Relaxed structures from a DFT study of an O vacancy near the interface of amorphous La2O3 on amorphous SiO2

They can include metastable forms and reference structures, such as a clean host or a free molecule. Learned potentials proposed many of the starting structures, and made any amorphous part.

A reaction's end (H2La36O123Si35, charge +2), relaxed in r2SCAN:
196
Lattice="11 0 0 0 11 0 0 0 26.0342" pbc="T T T"
Si 1.433 3.819 0.05
O 4.564 5.793 0.047
O 5.661 8.138 0.238
O 0.877 8.123 0.286
La 1.315 0.761 0.468
O 7.384 10.876 0.482
O 9.926 0.453 0.831
La 8.7 2.954 0.775
La 10.47 6.187 0.759
O 2.759 3.252 0.864
O 0.121 3.399 0.908
O 3.009 10.321 1.05
La 2.878 7.229 1.292
O 6.131 3.341 1.534
O 8.854 4.968 2.207
La 7.167 9.101 2.32
O 5.385 10.732 2.334
O 1.088 6.087 2.475
La 6.502 5.422 2.698
O 9.389 8.435 2.842
O 8.616 2.104 2.924
O 4.142 5.9 2.9
O 1.236 0.688 2.975
La 9.981 0.045 3.315
La 2.687 4.102 3.269
O 2.659 8.39 3.39
La 3.252 10.684 3.407
La 6.401 1.615 3.469
O 6.436 7.594 3.987
La 0.29 7.541 4.097
O 7.795 10.493 4.176
O 3.719 2.27 4.298
La 9.494 3.967 4.31
O 6.857 4.112 4.471
O 0.912 3.995 4.837
La 4.053 7.244 4.885
O 10.255 1.685 5.066
O 10.397 9.482 5.348
O 9.537 6.242 5.489
La 8.273 8.366 5.513
La 1.498 1.768 5.584
O 3.633 5.087 5.582
O 6.459 1.558 5.796
O 2.848 10.661 5.886
O 1.789 7.444 6.033
La 5.336 3.548 6.214
La 8.6 0.924 6.448
La 1.562 5.238 6.864
H 5.165 8.101 6.947
La 1.224 9.529 7.045
O 8.79 3.088 7.521
O 1.625 2.847 7.631
O 7.333 10.167 7.567
La 4.818 10.55 7.745
O 10.627 0.296 7.912
La 8.722 5.676 7.927
H 7.482 9.241 7.884
O 8.638 7.985 7.993
O 6.239 4.875 8.102
O 5.018 1.902 8.315
O 10.922 5.311 8.582
O 2.797 9.895 8.644
O 2.921 5.36 8.879
La 10.618 2.704 9.065
La 4.846 6.719 9.187
La 7.06 2.881 9.261
La 3.195 2.887 9.411
La 9.493 9.843 9.368
O 5.271 9.097 9.69
O 8.893 1.336 10.066
O 8.521 4.545 10.123
La 1.183 5.982 10.515
O 0.212 8.731 10.598
O 1.137 3.622 10.693
O 2.579 1.178 10.912
La 2.723 9.776 10.913
O 3.21 7.245 11.122
O 6.127 6.579 11.165
O 4.16 3.811 11.515
O 8.533 9.831 11.498
O 6.535 2.422 11.571
La 6.369 8.877 11.689
La 8.031 5.339 12.166
La 8.536 1.167 12.305
Si 5.376 3.176 12.409
O 4.784 10.515 12.399
La 1.979 2.565 12.593
O 10.626 6.248 12.65
La 10.282 8.753 12.805
La 4.251 6.103 12.858
O 0.017 1.441 13.065
O 1.914 5.064 13.147
O 1.555 9.692 13.136
O 5.983 4.439 13.209
O 8.864 3.372 13.272
O 4.597 2.066 13.357
O 8.162 7.601 13.37
Si 4.736 0.459 13.688
Si 0.559 5.627 13.833
O 5.659 7.743 13.89
O 9.517 10.688 14.096
O 3.356 0.205 14.507
Si 10.618 0.787 14.513
O 6.129 0.303 14.552
Si 7.108 7.751 14.61
Si 2.075 10.2 14.568
O 10.772 4.497 14.703
Si 9.47 3.5 14.759
O 0.955 6.863 14.874
O 0.9 0.107 15.272
O 9.958 2.054 15.338
O 3.509 6.329 15.419
O 2.533 8.891 15.422
O 7.361 9.14 15.416
O 8.285 4.105 15.7
O 7.383 6.572 15.689
Si 2.224 7.352 15.762
Si 6.692 10.522 15.883
O 5.635 4.729 16.176
Si 7.226 5.128 16.376
Si 4.221 5.375 16.601
O 7.774 0.411 16.696
O 5.412 10.251 16.838
O 3.094 4.26 16.932
O 2.066 7.274 17.371
O 0.944 2.861 17.735
O 4.466 6.364 17.855
O 7.589 5.167 17.965
Si 8.25 1.149 18.053
O 9.861 1.317 18.143
O 7.54 2.597 18.19
Si 2.359 3.507 18.168
Si 3.327 7.393 18.408
Si 5.165 9.866 18.385
O 3.902 8.88 18.482
O 3.389 2.361 18.64
Si 10.732 2.534 18.77
O 9.742 3.816 18.934
Si 8.122 3.945 18.887
O 6.52 9.152 18.968
O 4.816 0.202 19.232
O 7.814 0.348 19.381
O 1.951 4.534 19.363
Si 3.748 1.271 19.775
O 2.886 6.915 19.861
Si 7.572 9.881 19.97
O 0.367 2.159 20.226
O 9.023 9.187 20.206
O 2.411 0.493 20.252
O 7.575 4.083 20.404
Si 2.501 5.5 20.529
O 4.386 2.109 21.019
Si 1.087 0.969 21.068
O 3.813 4.762 21.109
O 0.323 8.189 21.159
O 0.012 10.78 21.165
Si 10.234 9.379 21.286
O 6.768 10.004 21.366
O 1.476 5.91 21.728
Si 4.375 3.475 21.878
Si 7.419 3.836 21.98
Si 1.324 7.466 22.207
O 2.847 8.091 22.233
O 5.85 3.825 22.405
O 1.635 1.47 22.518
O 8.025 2.404 22.477
O 9.534 9.338 22.739
O 8.083 5.057 22.796
Si 6.316 10.023 22.877
O 3.495 3.256 23.232
O 4.756 9.662 23.167
O 6.442 0.499 23.532
Si 3.849 8.334 23.453
O 0.784 7.743 23.71
O 7.171 8.956 23.746
Si 7.578 1.643 23.844
Si 2.46 2.086 23.764
O 4.878 7.146 23.822
Si 8.761 8.668 23.958
O 9.025 7.096 24.137
Si 8.287 5.651 24.277
O 8.855 0.888 24.529
O 1.367 2.835 24.729
O 3.377 1.209 24.778
O 2.991 8.621 24.819
O 0.919 10.304 24.752
O 6.964 2.647 24.926
Si 1.283 8.778 24.905
O 6.866 5.947 25.045
O 9.18 4.782 25.261
Si 5.52 6.836 25.304
O 9.184 9.333 25.371
La 4.893 3.526 25.68
O 1.509 5.386 25.812
Si 8.841 10.864 25.828
La 4.872 10.525 25.955

A reaction's end (H2La36O123Si35, charge +2), relaxed in r2SCAN:
196
Lattice="11 0 0 0 11 0 0 0 26.0342" pbc="T T T"
O 4.507 5.814 0.004
Si 1.426 3.827 0.051
O 5.671 8.127 0.245
O 0.886 8.149 0.272
La 1.353 0.752 0.46
O 7.415 10.851 0.52
La 10.468 6.227 0.748
O 9.959 0.465 0.817
La 8.722 2.963 0.771
O 2.771 3.279 0.849
O 0.131 3.396 0.93
O 3.049 10.29 1.047
La 2.875 7.254 1.27
O 6.124 3.401 1.575
O 8.866 5.003 2.191
La 7.195 9.098 2.416
O 5.414 10.743 2.35
O 1.09 6.104 2.469
La 6.573 5.429 2.785
O 9.42 8.467 2.832
O 8.634 2.123 2.913
O 4.192 5.961 2.906
O 1.285 0.697 2.954
La 2.755 4.104 3.236
La 10.026 0.068 3.301
O 2.684 8.383 3.386
La 3.289 10.68 3.402
La 6.41 1.64 3.462
La 0.305 7.549 4.12
O 3.747 2.272 4.247
O 6.439 7.643 4.155
O 7.849 10.555 4.18
La 9.642 3.983 4.253
O 6.895 4.079 4.522
O 1.022 3.955 4.8
La 4.061 7.253 4.834
O 10.316 1.714 5.044
O 10.533 9.53 5.318
La 1.557 1.728 5.542
O 9.733 6.116 5.472
O 3.686 5.108 5.57
La 8.395 8.532 5.675
O 6.316 1.497 5.812
O 2.955 10.636 5.889
O 1.868 7.451 6.065
La 5.342 3.555 6.234
La 8.553 1.015 6.388
La 1.583 5.216 6.836
H 6.081 7.563 6.936
La 1.323 9.52 7.115
O 7.514 10.189 7.342
H 6.247 8.061 7.497
O 1.714 2.8 7.588
O 8.798 3.103 7.571
La 5.073 10.65 7.684
O 10.648 0.284 7.934
La 8.827 5.641 7.877
O 9.088 7.915 7.864
O 6.194 4.887 8.094
O 5.097 1.85 8.394
O 10.962 5.179 8.564
O 3.064 9.72 8.618
O 2.903 5.305 8.887
La 10.682 2.57 9.017
La 9.249 9.827 9.193
La 7.1 2.966 9.321
La 4.839 6.63 9.306
La 3.215 2.851 9.41
O 5.707 8.884 9.461
O 8.861 1.391 10.059
O 8.465 4.696 10.153
La 1.169 5.906 10.499
O 0.237 8.812 10.548
O 1.139 3.583 10.684
O 2.484 1.145 10.852
La 2.525 9.759 10.868
O 3.209 7.243 11.113
O 6.053 6.509 11.267
O 8.472 9.829 11.449
O 4.149 3.793 11.51
O 6.541 2.447 11.607
La 6.349 8.85 11.666
La 8 5.332 12.237
La 8.522 1.141 12.287
O 4.746 10.492 12.315
Si 5.351 3.165 12.431
La 1.957 2.543 12.582
O 10.602 6.247 12.656
La 10.238 8.757 12.708
La 4.221 6.104 12.909
O 0.014 1.407 13.057
O 1.883 5.043 13.127
O 1.504 9.626 13.138
O 4.561 2.017 13.327
O 8.847 3.337 13.277
O 5.919 4.413 13.275
O 8.111 7.63 13.342
Si 4.704 0.404 13.631
Si 0.536 5.612 13.831
O 5.623 7.749 13.929
O 9.501 10.659 14.071
O 3.328 0.143 14.451
O 6.091 0.231 14.506
Si 10.604 0.749 14.501
Si 7.086 7.753 14.613
Si 2.043 10.148 14.558
O 10.758 4.465 14.689
Si 9.461 3.464 14.76
O 0.945 6.816 14.897
O 0.883 0.067 15.265
O 9.955 2.019 15.331
O 3.497 6.3 15.442
O 2.517 8.854 15.423
O 7.35 9.118 15.455
O 7.4 6.536 15.643
O 8.284 4.072 15.709
Si 2.206 7.318 15.78
Si 6.666 10.511 15.871
O 5.639 4.719 16.199
Si 7.233 5.113 16.373
Si 4.223 5.356 16.623
O 7.741 0.439 16.655
O 5.399 10.259 16.848
O 3.101 4.238 16.954
O 2.055 7.253 17.389
O 0.941 2.846 17.739
O 4.465 6.355 17.87
Si 8.23 1.153 18.022
O 7.605 5.172 17.96
O 9.843 1.315 18.123
O 7.528 2.603 18.186
Si 2.353 3.491 18.184
Si 3.322 7.382 18.418
Si 5.155 9.858 18.392
O 3.891 8.871 18.481
O 3.38 2.346 18.665
Si 10.723 2.518 18.766
O 9.74 3.805 18.938
Si 8.121 3.945 18.887
O 6.505 9.137 18.98
O 4.808 0.186 19.252
O 7.794 0.338 19.341
O 1.94 4.523 19.373
Si 3.742 1.256 19.797
O 2.886 6.903 19.872
Si 7.57 9.88 19.958
O 0.355 2.136 20.221
O 9.025 9.194 20.189
O 2.406 0.476 20.272
O 7.574 4.083 20.405
Si 2.495 5.488 20.537
O 4.383 2.094 21.039
Si 1.081 0.962 21.081
O 3.805 4.746 21.115
O 0.321 8.184 21.147
O 0.007 10.774 21.19
Si 10.229 9.37 21.28
O 6.794 10.028 21.368
O 1.472 5.906 21.734
Si 4.374 3.465 21.889
Si 7.419 3.838 21.982
Si 1.323 7.467 22.199
O 2.845 8.092 22.223
O 5.85 3.822 22.408
O 1.634 1.484 22.521
O 8.028 2.411 22.491
O 9.518 9.309 22.725
O 8.079 5.061 22.798
Si 6.313 10.046 22.871
O 4.752 9.678 23.137
O 3.5 3.255 23.249
Si 3.856 8.345 23.434
O 6.425 0.521 23.533
O 0.779 7.75 23.7
Si 2.462 2.085 23.775
O 4.902 7.173 23.804
O 7.164 8.996 23.766
Si 7.575 1.647 23.855
Si 8.749 8.675 23.964
O 8.985 7.102 24.161
Si 8.268 5.646 24.286
O 8.844 0.88 24.537
O 1.363 2.831 24.738
O 0.938 10.319 24.727
O 3.377 1.204 24.788
O 2.997 8.619 24.802
O 6.969 2.646 24.949
Si 1.291 8.791 24.884
O 6.832 5.907 25.046
O 9.178 4.79 25.264
Si 5.509 6.839 25.297
O 9.212 9.337 25.364
La 4.909 3.559 25.687
O 1.481 5.394 25.802
Si 8.86 10.859 25.841
La 4.919 10.51 25.964

A reaction's end (H2La36O123Si35, charge +2), relaxed in r2SCAN:
196
Lattice="11 0 0 0 11 0 0 0 26.0342" pbc="T T T"
Si 1.346 3.821 0.061
O 5.638 8.086 0.246
O 0.866 8.13 0.286
La 1.272 0.772 0.459
O 7.344 10.824 0.516
O 9.89 0.422 0.829
La 8.666 2.924 0.78
La 10.345 6.286 0.756
O 0.068 3.288 0.907
O 2.697 3.302 0.871
O 2.977 10.359 1.065
La 2.799 7.087 1.283
O 6.033 3.281 1.597
O 8.79 4.938 2.195
La 7.144 8.995 2.349
O 5.349 10.623 2.394
O 0.975 6.009 2.455
O 9.41 8.339 2.677
La 6.482 5.328 2.798
O 8.548 2.03 2.915
O 4.114 5.821 2.912
O 1.188 0.666 2.954
La 9.947 0.003 3.279
La 2.716 3.961 3.297
O 2.624 8.286 3.366
La 3.156 10.597 3.418
La 6.328 1.523 3.493
O 6.407 7.522 4.021
La 0.198 7.426 4.073
La 9.558 3.935 4.248
O 7.794 10.392 4.225
O 3.737 2.131 4.267
O 6.892 3.954 4.54
O 0.955 3.937 4.854
La 4.043 7.213 4.86
O 10.231 1.669 5.006
O 10.384 9.422 5.278
O 9.534 6.115 5.461
La 1.427 1.623 5.646
O 3.731 5.025 5.601
La 8.202 8.495 5.699
O 6.294 1.371 5.886
O 2.456 10.537 5.881
O 1.744 7.346 6.042
La 5.404 3.516 6.284
La 8.574 1.042 6.429
La 1.674 5.125 6.847
H 5.384 8.147 6.868
La 0.842 9.231 7.079
O 7.612 10.195 7.517
H 2.772 10.587 7.549
O 8.839 3.168 7.559
O 1.734 2.769 7.67
O 10.602 0.37 7.836
O 9.458 8.054 7.817
La 5.351 10.601 7.784
La 8.93 5.736 7.855
O 6.319 4.988 8.089
O 5.229 1.948 8.442
O 2.895 10.219 8.464
O 0.034 5.195 8.566
O 3.022 5.297 8.901
La 10.706 2.663 9.048
La 4.92 6.704 9.172
La 7.167 3.078 9.347
La 9.333 9.948 9.274
La 3.282 2.793 9.444
O 5.407 9.123 9.634
O 8.919 1.431 10.093
O 8.592 4.763 10.165
La 1.27 5.897 10.503
O 0.312 8.972 10.544
O 1.205 3.591 10.709
La 2.632 9.826 10.857
O 2.585 1.162 10.968
O 3.229 7.298 11.071
O 6.131 6.606 11.184
O 4.179 3.828 11.541
O 8.499 9.871 11.485
O 6.579 2.491 11.62
La 6.363 8.913 11.727
La 8.069 5.412 12.229
La 8.548 1.199 12.322
Si 5.4 3.22 12.448
O 4.765 10.543 12.379
La 2.01 2.591 12.639
O 10.655 6.31 12.632
La 10.315 8.825 12.717
La 4.269 6.154 12.847
O 0.05 1.452 13.062
O 1.929 5.104 13.111
O 1.609 9.708 13.108
O 5.98 4.494 13.248
O 8.886 3.399 13.278
O 4.629 2.089 13.379
O 8.19 7.672 13.373
Si 4.748 0.474 13.679
Si 0.579 5.671 13.813
O 5.689 7.764 13.912
O 9.543 10.701 14.082
O 3.375 0.23 14.51
O 6.147 0.283 14.527
Si 10.646 0.795 14.507
Si 7.143 7.78 14.625
Si 2.108 10.206 14.554
O 10.803 4.524 14.673
Si 9.505 3.52 14.761
O 0.985 6.883 14.868
O 0.922 0.096 15.258
O 9.999 2.072 15.331
O 3.535 6.331 15.415
O 2.577 8.896 15.399
O 7.38 9.15 15.461
O 8.329 4.119 15.714
O 7.432 6.572 15.667
Si 2.255 7.362 15.755
Si 6.704 10.541 15.888
O 5.669 4.745 16.188
Si 7.261 5.142 16.382
Si 4.247 5.38 16.603
O 7.785 0.452 16.673
O 5.424 10.291 16.847
O 3.121 4.261 16.928
O 2.084 7.287 17.361
O 0.952 2.875 17.728
O 4.48 6.374 17.856
Si 8.257 1.174 18.04
O 7.617 5.192 17.971
O 9.868 1.335 18.137
O 7.552 2.624 18.175
Si 2.368 3.519 18.163
Si 3.34 7.404 18.405
Si 5.166 9.886 18.389
O 3.908 8.893 18.465
O 3.385 2.367 18.648
Si 10.743 2.547 18.768
O 9.757 3.831 18.938
Si 8.136 3.961 18.892
O 6.514 9.169 18.98
O 4.808 0.213 19.244
O 1.955 4.557 19.344
O 7.806 0.369 19.359
Si 3.735 1.278 19.786
O 2.894 6.929 19.857
Si 7.565 9.912 19.974
O 0.373 2.167 20.224
O 9.012 9.214 20.21
O 2.4 0.492 20.257
O 7.583 4.073 20.407
Si 2.495 5.515 20.523
O 4.365 2.115 21.032
Si 1.081 0.976 21.078
O 3.797 4.769 21.111
O 0.307 8.202 21.158
O 10.997 10.796 21.186
Si 10.22 9.392 21.296
O 6.768 10.064 21.371
O 1.457 5.92 21.709
Si 4.359 3.484 21.885
Si 7.409 3.821 21.981
Si 1.303 7.472 22.206
O 2.825 8.095 22.229
O 5.839 3.831 22.394
O 1.632 1.481 22.522
O 7.995 2.384 22.488
O 9.515 9.326 22.744
O 8.084 5.033 22.799
Si 6.285 10.042 22.875
O 4.727 9.667 23.142
O 3.482 3.271 23.241
Si 3.831 8.337 23.445
O 6.388 0.508 23.555
O 0.769 7.74 23.712
O 7.142 8.969 23.734
Si 2.444 2.104 23.776
O 4.863 7.153 23.805
Si 7.538 1.637 23.861
Si 8.725 8.659 23.953
O 8.973 7.085 24.14
Si 8.251 5.629 24.283
O 8.799 0.862 24.55
O 1.339 2.854 24.723
O 0.906 10.303 24.739
O 3.358 1.236 24.801
O 2.981 8.621 24.819
O 6.939 2.653 24.942
Si 1.274 8.779 24.905
O 6.817 5.906 25.031
O 9.147 4.784 25.283
Si 5.477 6.804 25.291
O 9.151 9.307 25.372
La 4.844 3.485 25.706
O 1.367 5.389 25.824
Si 8.793 10.829 25.846
O 4.488 5.758 26.022
La 4.842 10.473 25.993

A reaction's end (H2La36O123Si35, charge +2), relaxed in r2SCAN:
196
Lattice="11 0 0 0 11 0 0 0 26.0342" pbc="T T T"
Si 1.384 3.831 0.035
O 5.64 8.112 0.229
O 0.874 8.148 0.253
La 1.307 0.766 0.437
O 7.379 10.84 0.504
La 10.415 6.263 0.726
O 9.921 0.448 0.821
La 8.694 2.952 0.784
O 2.735 3.308 0.842
O 0.1 3.344 0.901
O 3.003 10.299 1.026
La 2.848 7.222 1.258
O 6.097 3.36 1.578
O 8.844 4.976 2.203
O 5.374 10.71 2.348
O 1.059 6.076 2.427
La 7.171 9.065 2.37
O 9.415 8.411 2.718
La 6.529 5.402 2.791
O 1.238 0.702 2.907
O 8.593 2.084 2.934
O 4.164 5.908 2.879
La 2.725 4.106 3.229
La 9.993 0.04 3.283
O 2.642 8.355 3.359
La 3.208 10.636 3.372
La 6.364 1.59 3.475
La 0.22 7.46 4.072
O 6.423 7.594 4.078
O 7.81 10.482 4.178
O 3.749 2.266 4.255
La 9.575 3.97 4.263
O 6.894 4.032 4.531
O 0.962 4.058 4.808
La 4.043 7.261 4.859
O 10.328 1.698 5.017
O 10.385 9.456 5.284
La 1.568 1.769 5.523
O 9.545 6.167 5.455
O 3.707 5.089 5.585
La 8.263 8.473 5.682
O 2.579 10.644 5.793
O 6.332 1.448 5.853
O 1.752 7.425 6.012
La 5.378 3.55 6.245
La 8.602 1.024 6.379
La 1.643 5.223 6.849
H 4.987 8.154 7.019
La 1.042 9.487 6.983
O 7.571 10.233 7.445
O 1.744 2.813 7.612
O 8.841 3.116 7.558
La 5.34 10.604 7.783
O 10.607 0.297 7.906
La 8.867 5.673 7.88
O 9.138 7.956 7.887
H 3.466 8.731 7.979
O 6.266 4.938 8.107
O 5.179 1.892 8.428
O 2.989 9.37 8.539
O 0.011 5.206 8.573
O 2.994 5.343 8.906
La 10.722 2.603 9.017
La 4.932 6.698 9.226
La 7.155 2.993 9.333
La 9.264 9.851 9.257
La 3.28 2.872 9.393
O 5.658 9.11 9.601
O 8.921 1.406 10.085
O 8.532 4.703 10.167
La 1.228 5.92 10.501
O 0.268 8.864 10.623
O 1.197 3.593 10.675
O 2.514 1.105 10.778
La 2.541 9.731 10.941
O 3.24 7.292 11.139
O 6.116 6.581 11.24
O 4.185 3.783 11.519
O 8.501 9.851 11.508
O 6.572 2.42 11.614
La 6.361 8.901 11.757
La 8.052 5.371 12.233
La 8.575 1.175 12.312
Si 5.395 3.162 12.435
O 4.68 10.483 12.389
La 2.01 2.537 12.548
O 10.641 6.259 12.641
La 10.269 8.779 12.768
La 4.266 6.107 12.882
O 0.08 1.431 13.1
O 1.914 5.038 13.121
O 5.976 4.426 13.248
O 1.562 9.685 13.164
O 4.594 2.035 13.349
O 8.894 3.371 13.286
O 8.159 7.634 13.385
Si 4.708 0.425 13.682
Si 0.571 5.625 13.82
O 5.662 7.729 13.957
O 9.535 10.697 14.097
O 3.346 0.207 14.539
O 6.118 0.232 14.511
Si 10.644 0.779 14.539
Si 7.122 7.749 14.647
Si 2.08 10.184 14.604
O 10.782 4.512 14.71
Si 9.496 3.498 14.775
O 0.986 6.855 14.858
O 0.897 0.066 15.316
O 9.993 2.055 15.353
O 3.523 6.302 15.424
O 2.564 8.87 15.431
O 7.378 9.128 15.468
O 8.307 4.085 15.719
O 7.434 6.55 15.69
Si 2.242 7.33 15.764
Si 6.692 10.519 15.881
O 5.661 4.724 16.189
Si 7.252 5.116 16.39
O 7.768 0.451 16.65
Si 4.241 5.357 16.61
O 3.119 4.238 16.94
O 5.421 10.27 16.851
O 2.072 7.248 17.369
O 0.953 2.849 17.73
O 4.48 6.357 17.857
Si 8.249 1.157 18.024
O 7.61 5.172 17.978
O 9.86 1.315 18.128
O 7.545 2.604 18.184
Si 2.366 3.493 18.171
Si 3.334 7.381 18.405
Si 5.162 9.86 18.391
O 3.898 8.873 18.461
O 3.388 2.345 18.654
Si 10.739 2.522 18.764
O 9.755 3.808 18.936
Si 8.136 3.942 18.895
O 6.505 9.134 18.985
O 4.81 0.186 19.25
O 7.799 0.336 19.331
O 1.952 4.528 19.355
Si 3.742 1.255 19.791
O 2.897 6.905 19.858
Si 7.571 9.884 19.959
O 0.369 2.141 20.219
O 9.022 9.193 20.188
O 2.405 0.472 20.259
O 7.587 4.07 20.409
Si 2.503 5.491 20.524
O 4.377 2.093 21.034
Si 1.085 0.958 21.075
O 3.812 4.749 21.101
O 0.315 8.181 21.132
O 0.004 10.774 21.183
Si 10.227 9.369 21.278
O 6.793 10.05 21.365
O 1.474 5.906 21.715
Si 4.372 3.467 21.881
Si 7.418 3.827 21.984
Si 1.317 7.465 22.185
O 2.836 8.098 22.203
O 5.848 3.818 22.399
O 1.64 1.474 22.514
O 8.02 2.398 22.49
O 9.518 9.302 22.723
O 8.079 5.049 22.798
Si 6.303 10.048 22.865
O 4.741 9.68 23.118
O 3.492 3.263 23.237
Si 3.844 8.349 23.416
O 6.41 0.517 23.54
O 0.774 7.747 23.685
O 7.153 8.985 23.745
Si 2.457 2.093 23.766
O 4.886 7.173 23.78
Si 7.562 1.643 23.858
Si 8.737 8.666 23.954
O 8.973 7.092 24.157
Si 8.249 5.638 24.284
O 8.829 0.871 24.536
O 1.351 2.839 24.716
O 0.917 10.317 24.706
O 3.372 1.221 24.787
O 2.987 8.628 24.784
O 6.959 2.649 24.946
Si 1.281 8.792 24.869
O 6.811 5.906 25.032
O 9.149 4.787 25.276
Si 5.481 6.828 25.275
O 9.186 9.326 25.359
La 4.883 3.536 25.694
O 1.41 5.395 25.779
Si 8.828 10.847 25.835
O 4.475 5.796 26
La 4.88 10.501 25.96

A reaction's end (H2La36O123Si35, charge +2), relaxed in r2SCAN:
196
Lattice="11 0 0 0 11 0 0 0 26.0342" pbc="T T T"
O 4.49 5.82 0.005
Si 1.381 3.859 0.074
O 5.658 8.138 0.245
O 0.889 8.19 0.271
La 1.305 0.793 0.458
O 7.384 10.864 0.519
O 9.931 0.446 0.846
La 8.725 2.978 0.791
La 10.381 6.373 0.84
O 0.127 3.301 0.943
O 2.747 3.33 0.858
O 3.007 10.345 1.043
La 2.829 7.24 1.307
O 6.092 3.351 1.574
O 8.829 4.977 2.245
O 5.385 10.709 2.338
La 7.194 9.053 2.368
O 1.021 6.146 2.517
O 9.464 8.382 2.664
La 6.503 5.396 2.782
O 8.602 2.079 2.935
O 4.141 5.914 2.91
O 1.236 0.689 2.987
La 2.674 4.127 3.242
La 9.995 0.018 3.315
La 6.39 1.594 3.43
O 2.668 8.404 3.41
La 3.247 10.665 3.38
O 6.443 7.575 4.036
La 0.192 7.532 4.207
O 7.807 10.461 4.184
O 3.688 2.326 4.305
La 9.539 3.964 4.3
O 6.872 4.016 4.527
O 0.935 3.994 4.838
La 4.056 7.264 4.89
O 10.284 1.678 5.047
O 10.367 9.458 5.388
La 1.513 1.764 5.541
O 9.585 6.141 5.537
O 3.651 5.111 5.612
O 6.234 1.388 5.79
La 8.145 8.482 5.779
O 2.921 10.682 5.89
O 1.808 7.471 6.108
La 5.291 3.519 6.199
La 8.54 0.966 6.384
H 5.39 8.091 6.847
La 1.57 5.229 6.851
La 1.325 9.546 7.122
O 7.474 10.234 7.448
La 4.979 10.717 7.426
O 8.768 3.062 7.543
O 1.667 2.825 7.615
O 10.666 0.29 7.942
La 8.782 5.626 7.897
O 8.808 7.887 8.015
O 6.185 4.876 8.127
O 5.035 1.922 8.294
O 10.959 5.242 8.594
O 3.085 9.783 8.618
H 6.628 9.083 8.743
O 2.944 5.337 8.891
La 10.65 2.616 9.039
La 4.889 6.651 9.131
La 9.314 9.848 9.235
La 7.07 2.893 9.284
La 3.204 2.866 9.403
O 5.927 9.031 9.425
O 8.877 1.352 10.071
O 8.495 4.565 10.146
La 1.206 5.948 10.483
O 0.259 8.821 10.541
O 1.139 3.617 10.687
O 2.501 1.177 10.886
La 2.542 9.8 10.86
O 3.294 7.327 11.056
O 6.115 6.568 11.187
O 4.149 3.8 11.515
O 8.499 9.817 11.483
O 6.537 2.431 11.586
La 6.414 8.831 11.78
La 8.026 5.321 12.18
La 8.534 1.156 12.295
O 4.79 10.494 12.311
Si 5.365 3.17 12.416
La 1.962 2.58 12.587
O 10.61 6.262 12.636
La 10.271 8.764 12.731
La 4.248 6.119 12.83
O 0.025 1.413 13.045
O 1.91 5.098 13.089
O 1.527 9.636 13.132
O 5.954 4.435 13.225
O 4.589 2.031 13.333
O 8.853 3.35 13.28
O 8.134 7.64 13.362
Si 4.733 0.415 13.622
Si 0.555 5.635 13.805
O 5.66 7.725 13.942
O 9.524 10.667 14.081
O 3.36 0.146 14.441
O 6.123 0.231 14.494
Si 10.629 0.762 14.496
Si 2.072 10.158 14.55
Si 7.118 7.745 14.645
O 10.796 4.469 14.653
Si 9.488 3.48 14.755
O 0.956 6.838 14.874
O 0.915 0.084 15.254
O 9.988 2.036 15.324
O 3.513 6.298 15.405
O 2.546 8.86 15.406
O 7.364 9.126 15.465
O 8.326 4.089 15.721
O 7.446 6.548 15.681
Si 2.231 7.322 15.754
Si 6.693 10.529 15.872
O 5.668 4.731 16.179
Si 7.26 5.116 16.388
O 7.773 0.466 16.635
Si 4.247 5.368 16.595
O 3.13 4.249 16.944
O 5.431 10.293 16.857
O 2.077 7.253 17.363
O 0.959 2.873 17.729
O 4.49 6.38 17.833
Si 8.255 1.171 18.012
O 7.61 5.177 17.977
O 9.866 1.336 18.115
O 7.548 2.616 18.191
Si 2.373 3.512 18.176
Si 3.343 7.397 18.392
O 3.9 8.892 18.447
Si 5.165 9.879 18.395
O 3.388 2.36 18.665
Si 10.743 2.541 18.759
O 9.758 3.825 18.932
Si 8.139 3.954 18.903
O 6.502 9.15 19.003
O 4.808 0.202 19.257
O 7.81 0.344 19.316
O 1.96 4.55 19.359
Si 3.747 1.275 19.804
O 2.916 6.924 19.849
Si 7.574 9.905 19.968
O 0.372 2.161 20.215
O 9.024 9.213 20.208
O 2.413 0.497 20.287
O 7.606 4.089 20.424
Si 2.514 5.516 20.524
O 4.392 2.117 21.04
Si 1.085 0.989 21.088
O 3.823 4.772 21.103
O 0.324 8.212 21.149
O 0.006 10.804 21.192
Si 10.232 9.398 21.293
O 6.803 10.1 21.374
O 1.486 5.936 21.716
Si 4.383 3.492 21.886
Si 7.434 3.838 22
Si 1.329 7.492 22.197
O 2.851 8.117 22.213
O 5.86 3.843 22.406
O 1.626 1.522 22.527
O 8.022 2.398 22.494
O 9.53 9.34 22.741
O 8.107 5.036 22.84
Si 6.312 10.075 22.874
O 4.751 9.7 23.123
O 3.5 3.293 23.24
Si 3.854 8.371 23.43
O 6.417 0.536 23.571
O 0.793 7.776 23.699
O 7.159 9.004 23.744
Si 2.45 2.137 23.779
O 4.888 7.191 23.806
Si 7.574 1.662 23.875
Si 8.742 8.688 23.959
O 8.981 7.115 24.142
Si 8.271 5.66 24.315
O 8.841 0.892 24.558
O 1.356 2.902 24.728
O 0.923 10.349 24.721
O 3.361 1.259 24.798
O 3 8.666 24.797
Si 1.294 8.825 24.883
O 6.981 2.684 24.952
O 6.823 5.932 25.049
O 9.172 4.848 25.339
Si 5.49 6.849 25.299
O 9.181 9.338 25.374
La 4.884 3.555 25.691
O 1.387 5.434 25.887
Si 8.835 10.861 25.855
La 4.885 10.518 25.965
